Calculated properties

HfZrVTe6 (Cm) by MACE-MPA-0 (machine-learned potential) (remark: doubtful: it includes the strain energy of another functional's geometry) → mixing enthalpy with respect to C2/m Zr2VTe6 and C2/m Hf2VTe6 1.019 meV atom⁻¹